formula, system, functional, remark, result
"edge-site SiH-H Si-H oxidation on a ten-atom H-terminated silicon cage (Si(100) cluster model) by H2O2 with HF, aqueous", "microsolvated by 3 additional waters, 1 M etchant with its components preassociated, oxidation in a single step", PBE0-D3(BJ)/SMD//B3LYP-D4, this method missed its lab check; the change with temperature is unreliable, log10 of the per-bond transition state theory rate in s⁻¹ at 80 °C with 1 M preformed etchant complex -6.8
aqueous oxidation of the Si-H bond of Si(OH)3-H by peracetic acid with HF, "3 additional explicit water molecules, 1 M preassociated etchant, stepwise oxidation", LC-ωPBE-D3(BJ)/SMD//B3LYP-D4, this method missed its lab check; the change with temperature is unreliable, log10 of the per-bond transition state theory rate in s⁻¹ at 80 °C with 1 M preformed etchant complex -6.4
oxidation by aqueous ClO⁻ of the Si–H bond in silicon modeled as a Si(SiH3)F2–H cluster, "3 additional explicit water molecules, 1 M etchant, stepwise oxidation", r2SCAN-D4/SMD//B3LYP-D4, "this method missed its lab check; the change with temperature is unreliable; only the oxidant's O transfer was searched, and its Cl transfer may be much faster", common logarithm of the transition-state theory (TST) rate per bond per second in 1 molar etchant at 80 °C 6.0
the aqueous oxidation of the Si-Si bond of SiF3-Si(SiH3)(GeH3)2 (a cluster model of SiGe) by H2O2, "3 further explicit waters, etchant at 1 mol/L, multistep oxidation", PBE0-D3(BJ)/SMD//B3LYP-D4, this method missed its lab check; the change with temperature is unreliable, common logarithm of the transition-state theory (TST) rate per bond per second in 1 molar etchant at 80 °C 4.2
OH⁻-induced splitting of Ti(OH)3-OTi(OH)3 (TiO2 model cluster) at its Ti–O bond under aqueous conditions, "1 extra explicit H2O, 1 M etchant, hydrolysis", LC-ωPBE-D3(BJ)/SMD//B3LYP-D4, "this method missed its lab check; the change with temperature is unreliable; the metal has fewer neighbors than in many solids, so may react far more easily than its film; the metal may hold too few waters; with so few waters the barrier may be far off; ωB97M-V's barriers on metals are below measured ones; forms with a further bridge, which can be much lower, were left out", common logarithm of the transition-state theory (TST) rate per bond per second in 1 molar etchant at 80 °C 8.4
aqueous cleavage of the Si-O bond of Si(CH3)(OH)2-OSiH3 (a cluster model of a low-k organosilicate) by H2O2 (keeping its O-O bond), "3 additional explicit H₂O, etchant at 1 mol L⁻¹, associative reaction path", ωB97M-V/C-PCM//B3LYP-D4, this method missed its lab check; the change with temperature is unreliable, common logarithm of the transition-state theory (TST) rate per bond per second in 1 molar etchant at 80 °C -3.9
wet-etch cleavage of the Si-C bond of SiF3-CH2OH by OH⁻ in water (cluster stand-in for an as-deposited or plasma-exposed low-k film), "3 additional explicit H₂O, etchant at 1 mol L⁻¹, associative reaction path", PBE0-D3(BJ)/SMD//B3LYP-D4, this method missed its lab check; the change with temperature is unreliable, common logarithm of the transition-state theory (TST) rate per bond per second in 1 molar etchant at 80 °C -7.4
the aqueous oxidation of the Si-H bond of SiH(NH2)2-H (a cluster model of hydrogen-rich nitride or polysilazane) by peracetic acid, "3 further explicit waters, etchant at 1 mol/L, multistep oxidation", r2SCAN-D4/SMD//B3LYP-D4, "this method missed its lab check; the change with temperature is unreliable; probably overstates the barrier, as another protonated group would leave first", common logarithm of the transition-state theory (TST) rate per bond per second in 1 molar etchant at 80 °C 8.5
"aqueous Si–N cleavage in a silicon nitride cluster model (ring SiF2NH(SiH2NH)3, site SiF2-NH, etchant H3PO4)", "3 additional explicit H₂O, etchant at 1 mol L⁻¹, associative reaction path", ωB97M-V/C-PCM//B3LYP-D4, this method missed its lab check; the change with temperature is unreliable; ωB97M-V's Si-N barriers are far below those from measured etch rates, common logarithm of the transition-state theory (TST) rate per bond per second in 1 molar etchant at 80 °C 3.5; common logarithm of the transition-state theory (TST) rate per bond per second in 1 molar etchant at 160 °C 3.2
reaction of H3O⁺(aq) with the WO3 model cluster WO2(OH)-OWO2OH that hydrolyzes the W–O bond, "4 additional explicit water molecules, 1 M etchant, hydrolysis", PBE0-D3(BJ)/SMD//B3LYP-D4, "this method missed its lab check; the change with temperature is unreliable; the vibrations don't confirm a saddle; the metal has fewer neighbors than in many solids, so may react far more easily than its film; the metal may hold too few waters; ωB97M-V's barriers on metals are below measured ones; forms with a further bridge, which can be much lower, were left out", common logarithm of the transition-state theory (TST) rate per bond per second in 1 molar etchant at 80 °C 7.1; common logarithm of the transition-state theory (TST) rate per bond per second in 1 molar etchant at 160 °C 6.2
"breaking of the Ge-O bond in a cluster model of SiGe, Ge(SiH3)3-OH, by aqueous H2O2 along a pathway that preserves the latter's O-O bond", "1 M etchant, +3 explicit H2O, direct reaction, no adduct formed", r2SCAN-D4/SMD//B3LYP-D4, this method missed its lab check; the change with temperature is unreliable, common logarithm of the transition-state theory (TST) rate per bond per second in 1 molar etchant at 80 °C -1.1
aqueous cleavage of the Sn-O bond of Sn(CH3)(OH)2-OSn(OH)2CH3 (a cluster model of a tin-oxo resist) by HF2⁻ with NH4⁺, "extra explicit H2O: 3, etchant: 1 mol/L, preassociated, pathway: metal binds incoming ligand first", LC-ωPBE-D3(BJ)/SMD//B3LYP-D4, "this method missed its lab check; the change with temperature is unreliable; the metal has fewer neighbors than in many solids, so may react far more easily than its film; the metal may hold too few waters; ωB97M-V's barriers on metals are below measured ones; forms with a further bridge, which can be much lower, were left out", log10 of the per-bond transition state theory rate in s⁻¹ at 80 °C with 1 M preformed etchant complex 7.8
reaction of H3O⁺(aq) with the ScN model cluster ScCl2(H2O)-NHSc(OH)2(H2O) that hydrolyzes the Sc–N bond, "3 additional explicit water molecules, 1 M etchant, hydrolysis", PBE0-D3(BJ)/SMD//B3LYP-D4, "this method missed its lab check; the change with temperature is unreliable; the metal has fewer neighbors than in many solids, so may react far more easily than its film; the metal may hold too few waters; ωB97M-V's barriers on metals are below measured ones; forms with a further bridge, which can be much lower, were left out", common logarithm of the transition-state theory (TST) rate per bond per second in 1 molar etchant at 80 °C 3.9; common logarithm of the transition-state theory (TST) rate per bond per second in 1 molar etchant at 160 °C 5.4
reaction of H3O⁺(aq) with the SiO2 model cluster Si(OSiH3)(OH)2-OSiH3 that hydrolyzes the Si–O bond, "with 1 more explicit water and 1 M etchant, adduct-forming associative path", DLPNO-CCSD(T)/CBS//B3LYP-D4 plus ωB97M-V/SMD solvation, this method missed its lab check; the change with temperature is unreliable; with so few waters the barrier may be far off, common logarithm of the transition-state theory (TST) rate per bond per second in 1 molar etchant at 80 °C -0.8; common logarithm of the transition-state theory (TST) rate per bond per second in 1 molar etchant at 160 °C 0.2
the aqueous cleavage of the Ga-Sb bond of GaCl2(H2O)-SbH2 (a cluster model of GaSb) by HCl, "3 further explicit waters, etchant at 1 mol/L, its parts already together, a path on which the metal first binds the new group", PBE0-D3(BJ)/SMD//B3LYP-D4, "this method missed its lab check; the metal has fewer neighbors than in many solids, so may react far more easily than its film; the metal may hold too few waters; ωB97M-V's barriers on metals are below measured ones", log10 of the per-bond transition state theory rate in s⁻¹ at 25 °C with 1 M preformed etchant complex 1.1
Ge-Ge bond scission of the native-oxide-covered Ge model cluster Ge(OGeH3)(GeH3)2-GeH3 by OH⁻ in water, "1 M etchant, +3 explicit H2O, direct reaction, no adduct formed", LC-ωPBE-D3(BJ)/SMD//B3LYP-D4, this method missed its lab check; the change with temperature is unreliable; ωB97M-V's barriers for Ge and SiGe are far above those from measured etch rates, common logarithm of the transition-state theory (TST) rate per bond per second in 1 molar etchant at 80 °C -2.7
the aqueous cleavage of the Ti-O bond of Ti(OH)3-OTi(OH)3 (a cluster model of TiO2) by water, "3 further explicit waters, in pure water, hydrolysis", ωB97M-V/C-PCM//B3LYP-D4, "this method missed its lab check; the change with temperature is unreliable; the metal has fewer neighbors than in many solids, so may react far more easily than its film; the metal may hold too few waters; ωB97M-V's barriers on metals are below measured ones; forms with a further bridge, which can be much lower, were left out", "log10 k (Eyring, per bond, k in s⁻¹, 80 °C, pure water) 4.4; log10 k (Eyring, per bond, k in s⁻¹, 160 °C, pure water) 4.4"
aqueous-phase scission of the indium–nitrogen bond in InF2(H2O)-NHIn(OH)2(H2O) (a molecular model for InN) by the F⁻ ion, "3 extra explicit H2O, [etchant] = 1 M, incoming ligand coordinates to the metal first", PBE0-D3(BJ)/SMD//B3LYP-D4, "this method missed its lab check; the change with temperature is unreliable; the metal has fewer neighbors than in many solids, so may react far more easily than its film; the metal may hold too few waters; ωB97M-V's barriers on metals are below measured ones; forms with a further bridge, which can be much lower, were left out", common logarithm of the transition-state theory (TST) rate per bond per second in 1 molar etchant at 80 °C 1.8
aqueous cleavage of the Si-O bond of Si(OH)3-OH by water (helped by H2PO4⁻), "3 additional explicit H₂O, etchant at 1 mol L⁻¹, associative reaction path", LC-ωPBE-D3(BJ)/SMD//B3LYP-D4, this method missed its lab check; the change with temperature is unreliable, common logarithm of the transition-state theory (TST) rate per bond per second in 1 molar etchant at 80 °C 2.8; common logarithm of the transition-state theory (TST) rate per bond per second in 1 molar etchant at 160 °C 2.7
oxidation of the Ge–Ge bond in the Ge model cluster Ge(OH)2F-GeH3 by aqueous H2O2, "3 additional explicit water molecules, 1 M etchant, stepwise oxidation", LC-ωPBE-D3(BJ)/SMD//B3LYP-D4, this method missed its lab check; the change with temperature is unreliable; ωB97M-V's barriers for Ge and SiGe are far above those from measured etch rates, common logarithm of the transition-state theory (TST) rate per bond per second in 1 molar etchant at 80 °C -9.5
the aqueous cleavage of the Si-N bond of Si(OH)3-NHSi(NH2)3 (a cluster model of silicon nitride) by OH⁻, "3 further explicit waters, etchant at 1 mol/L, associative path", LC-ωPBE-D3(BJ)/SMD//B3LYP-D4, this method missed its lab check; the change with temperature is unreliable; ωB97M-V's Si-N barriers are far below those from measured etch rates, common logarithm of the transition-state theory (TST) rate per bond per second in 1 molar etchant at 80 °C 2.6
aqueous-phase scission of the silicon–oxygen bond in SiF3-OSiH3 (a molecular model for SiO2) by the F⁻ ion, "4 additional explicit H₂O, etchant at 1 mol L⁻¹, associative reaction path", DLPNO-CCSD(T)/CBS//B3LYP-D4 plus ωB97M-V/SMD solvation, this method missed its lab check; the change with temperature is unreliable, common logarithm of the transition-state theory (TST) rate per bond per second in 1 molar etchant at 80 °C 5.8
the aqueous cleavage of the In-As bond of In(OH)2(H2O)-AsH2 (a cluster model of InAs) by HF, "2 further explicit waters, etchant at 1 mol/L, a path on which the metal first binds the new group", r2SCAN-D4/SMD//B3LYP-D4, "this method missed its lab check; the change with temperature is unreliable; the metal has fewer neighbors than in many solids, so may react far more easily than its film; the metal may hold too few waters; ωB97M-V's barriers on metals are below measured ones", common logarithm of the transition-state theory (TST) rate per bond per second in 1 molar etchant at 80 °C -0.7
the aqueous cleavage of the Si-N bond of Si(OH)3-NHSiH3 (a cluster model of silicon nitride) by HF2⁻, "4 further explicit waters, etchant at 1 mol/L, associative path", LC-ωPBE-D3(BJ)/SMD//B3LYP-D4, this method missed its lab check; the change with temperature is unreliable; ωB97M-V's Si-N barriers are far below those from measured etch rates, common logarithm of the transition-state theory (TST) rate per bond per second in 1 molar etchant at 80 °C 3.7